DFT-r2SCAN predicts that cubic tantalum carbide (TaC) (Fm-3m, no. 225) (in tension along [100], other stresses relaxed) (remark: past the first instability in r2SCAN) has a d(Ta–C) of the most stretched bond at tensile strain ε = 7.5% of 2.398 angstrom, a d(Ta–C) of the most stretched bond at tensile strain ε = 10% of 2.454 angstrom, a d(Ta–C) of the most stretched bond at tensile strain ε = 12.5% of 2.510 angstrom, a d(Ta–C) of the most stretched bond at tensile strain ε = 15% of 2.565 angstrom, a d(Ta–C) of the most stretched bond at tensile strain ε = 17.5% of 2.621 angstrom and a d(Ta–C) of the most stretched bond at tensile strain ε = 20% of 2.677 angstrom.